gas-phase dissociation Cu(allyl)⁻ (rearranged) → Cu + allyl⁻ by ωB97M-V//ωB97X-D3(BJ) (remark: not checked against measurements) => 0 K dissociation energy 1.89 eV
self-trapped holes (a peroxide at charge +2) in amorphous In-Ga-Zn oxide (In:Ga:Zn = 3:1:1), on atoms within a few Å of an O site at the top of the valence band, originally bonded to Zn at 1.88 Å, Zn at 1.97 Å, In at 2.09 Å, Fermi level at the conduction band minimum, against the perfect film by HSE06 (relaxed in HSE06) (remark: a learned potential made the glass; not checked against measurements, and a related check on crystals missed; one site in one model) => ΔE$_f$ (charge +2) 3.26 eV, ΔE$_f$ (charge +1) 1.81 eV
gas-phase dissociative ionization e⁻ + V(OiPr)2 → V(OiPr)⁺ + OiPr + 2 e⁻ by r2SCAN-D4//ωB97X-D3(BJ) (remark: not checked against measurements) => thermodynamic energy threshold E$_{thr}$ at 0 K 11.04 eV
Al [Fm$\bar{3}$m, #225], Ru-F complex (substitutional Ru and off-center substitutional F on two Al sites), 108-site supercell, 3.44 Å apart, on lattice sites 4.88 Å apart, sharing 2 host neighbours, F beside 3 Al by r²SCAN => shortest F-Al interatomic distance 1.95 angstrom, off-center displacement of F 1.51 angstrom
AsH$_3$/β-Ga$_2$O$_3$(010) adsorption system, bare surface, coverage 0.73 per nm², intact by r2SCAN+rVV10 (remark: not checked against measurements; the surface is metastable, as it has a lower form; at best metastable, as a reacted form is lower in r2SCAN+rVV10) => adsorption energy E$_{ads}$ (negative = exothermic) -1.05 eV
α-quartz SiO2 [P3221], Mg on Si's site next to a vacancy of O, charge 0 by r²SCAN => Bader effective charge of an individual Si atom at a distance of 3.4 Å from the defect center 3.23 e, Bader effective charge of an individual O atom at a distance of 3.7 Å from the defect center -1.58 e, Bader effective charge of an individual Si atom at a distance of 3.7 Å from the defect center 3.23 e, Bader effective charge of an individual Si atom at a distance of 3.9 Å from the defect center 3.21 e, Bader effective charge of an individual O atom at a distance of 4.1 Å from the defect center -1.66 e, Bader effective charge of an individual Si atom at a distance of 4.3 Å from the defect center 3.21 e
HfO$_2$ (polar orthorhombic Pca2₁) doped with Al on 6.25% of the cation sublattice and charge-balanced by vacancies on 1.56% of O sites, (001) film at +1% biaxial strain, one quasi-random Hf30Al2O63 cell, single domain, axis 1 the long one and 3 along the polarization as counted from fluorite by GGA-PBEsol (remark: not checked against measurements) => 33 component of the piezoelectric stress tensor e -1.50 C/m2, 31 component of the piezoelectric stress tensor e -2.15 C/m2, 32 component of the piezoelectric stress tensor e -1.49 C/m2, 15 component of the piezoelectric stress tensor e -0.43 C/m2, 24 component of the piezoelectric stress tensor e 0.82 C/m2
deprotonation of [Cu(C$_2$H$_3$O$_2$)(H$_2$O)] to [Cu(C$_2$H$_3$O$_2$)(OH)]⁻ and H⁺ in aqueous solution, ligand, in any protonation state: acetate by ωB97M-V/SMD//B3LYP-D4 with 12 explicit outer waters plus a DLPNO-CCSD(T) correction found without them (remark: the same calculation in ωB97M-V/SMD missed its lab check; the method's mean absolute error on like measurements is 1.9 log units) => pKa (25 °C) 7.3
beta-Si$_3$N$_4$, Ge$_{\mathrm{Si}}$–V$_{\mathrm{N}}$ pair, on the N site with 3 Si neighbours at a mean 1.74 Å, net spin 0 μB at charge +1 and 1 μB at charge 0, in a metastable form at charge 0 by r2SCAN + one-dimensional multiphonon theory with HSE06 coupling (remark: other routes probably dominate; depends on where the coupling is taken; such values missed their lab check badly, and real capture can be far faster) => direct NMP electron capture cross section, 300 K, charge state +1 1.4e-19 cm²
amorphous In-Ga-Zn oxide (In:Ga:Zn = 1:1:2), Zn atom (neighbours O at 1.99, 2.03, 2.05 and 2.07 Å; H at 1.71 Å; nearest metal Zn at 2.91 Å; 1.71 Å from the defect) at interstitial H (charge 0; as H on metal; nearest metals Zn at 1.7 Å, Zn at 1.7 Å, Ga at 2.7 Å, Zn at 3.1 Å and In at 3.2 Å) by r²SCAN (remark: a learned potential made the glass; the structure isn't a minimum in HSE06; the isotropic part lacks core polarization; this form is never the stable one in HSE06) => isotropic part of the ⁶⁷Zn hyperfine interaction -28.9 MHz, principal ⁶⁷Zn HFCC (smallest in magnitude) -16.5 MHz, ⁶⁷Zn hyperfine principal value (intermediate in magnitude) -26.0 MHz, largest-magnitude ⁶⁷Zn A-tensor principal component -44.1 MHz
B-Ta$_2$O$_5$ [C2/c, #15], Zn$_{\mathrm{i}}$ center, with the pure elements as reservoirs by r2SCAN with HSE06 band edges (remark: a lower state may be missing; not checked against measurements) => defect formation energy E^f for a mid-gap Fermi level -1.64 eV, stable charge state q at midgap E$_F$ 2 e
amorphous In-Ga mixed oxide with a molar In-to-Ga ratio of 3:1, O atom (bonded to 1 In and 2 Ga; to 2 In and 2 Ga without the defect; 2.94 Å from the defect) at an O vacancy (charge +2; the missing O was bonded to 2 In and 1 Ga; nearest metals In at 2.5 Å, In at 2.6 Å, Ga at 2.9 Å, Ga at 3.1 Å and In at 3.5 Å) by r²SCAN (remark: not checked against measurements; a learned potential made the glass; without the cell's charged background, about 0.2 eV higher per unit of positive charge; with the core hole its sign may differ) => O 1s binding energy shift in the initial-state approximation, relative to the O mean in the pristine film 0.22 eV, O 1s binding energy shift in the initial-state approximation, relative to the same atom without the defect -0.20 eV